Calculated properties

formula & symmetry & method & average distance from the Fe site to its 8 nearest neighbors [Å] \\
\hline
FeCoNi2Si8 & Cm & DFT-PBE & 2.313 \\
Fe₃AuAlB₇ & Pm & DFT-PBEsol & 2.094 \\